Formula, Symmetry, Functional, Remark, Energy relative to the composition-weighted average of NaBiTe2 and NaSbTe2 in their R-3m forms [meV/atom]
Bi2Na3SbTe6, C2/m, PBE0, doubtful: it includes the strain energy of another functional's geometry, 0.618